We ran PBEsol on HSE06 geometries on F on C's site next to interstitial F in 4H-SiC (P63mc) (4H polytype, charge +1, spin 1/2, on the quasi-cubic site of C, about C1 symmetry, nucleus: Si with 1 F at 1.82 Å and 3 C at 1.83 to 1.86 Å, with the most spin) (remark: probably depends on the cell's size) and found that its spin density integrated over the atom's Voronoi cell is 0.113 electrons.

We ran r2SCAN on HSE06 geometries on a complex of the fluorine interstitial and substitutional carbon in diamond cubic silicon (charge 0, spin 1/2, about Cs symmetry, nucleus: Si with 1 F at 1.83 Å, 1 C at 1.95 Å and 2 Si at 2.38 to 2.39 Å, with the most spin) (remark: this charge is never the stable one; probably depends on the cell's size) and found that its spin density integrated over the atom's Voronoi cell is 0.187 electrons.

We ran PBEsol on HSE06 geometries on Si on Hf's site next to a vacancy of O in monoclinic HfO2 (P21/c) (charge +1, spin 1/2, on the O site with 3 Hf at a mean 2.08 Å, about C1 symmetry, nucleus: Hf with 6 O at 2.02 to 2.29 Å, 3.8 Å from the atom with the most spin) (remark: this charge is never the stable one) and found that its spin density integrated over the atom's Voronoi cell is 0.281 electrons.

We ran DD-PBE0 on HSE06 geometries on a complex of the fluorine interstitial and arsenic substituting for silicon in alpha-quartz silica (charge +1, spin 1/2, about C1 symmetry, nucleus: Si with 4 O at 1.59 to 1.65 Å, 2.88 Å from the atom with the most spin) and found that its spin density integrated over the atom's Voronoi cell is 0.000 electrons.

When aluminum substituting for silicon in β-silicon nitride (charge 0, spin 1/2, about Cs symmetry, nucleus: Si with 4 N at 1.69 to 1.76 Å, 3.45 Å from the atom with the most spin, mean of 2 alike) is calculated with DFT-HSE06, the spin density integrated over the atom's Voronoi cell is 0.000 electrons, the atomic s spin population ρs (PAW sphere) is -0.001 electrons, the p-projected spin magnetization within the atom's PAW sphere is -0.001 electrons and the d contribution to the site's PAW-sphere spin magnetisation is 0.001 electrons.

When Mg on Sn's site in rutile SnO2 (P42/mnm) (charge +1, spin 3/2, about Cs symmetry, nucleus: Sn with 6 O at 2.00 to 2.18 Å, 2.18 Å from the atom with the most spin, mean of 2 alike) is calculated with DD-PBE0 on HSE06 geometries (remark: a lower, rearranged state exists; the ground state is unsure), the spin density integrated over the atom's Voronoi cell is -0.006 electrons.

When a silicon interstitial in zincblende SiGe (an ordered alloy, charge -1, spin 1/2, about C1 symmetry, nucleus: Si with 4 Ge at 2.40 to 2.41 Å, 2.96 Å from the atom with the most spin, mean of 2 alike) is calculated with r2SCAN on HSE06 geometries (remark: the state is in doubt; probably depends on the cell's size), the spin density integrated over the atom's Voronoi cell is 0.032 electrons.